intermetallic BaZn3Al2 [C2, #5] was studied in r2SCAN meta-GGA, where its formation energy equals -0.23 eV/atom.
Within r2SCAN meta-GGA, tantalum niobium carbide (Ta2NbC3) [Immm, #71] is found to have a formation energy of -0.67 eV/atom.